DFT results

Compound & Symmetry & Functional & Bulk modulus [GPa] \\
\hline
CSi$_{13}$ & No. 160 & PBEsol & 98 \\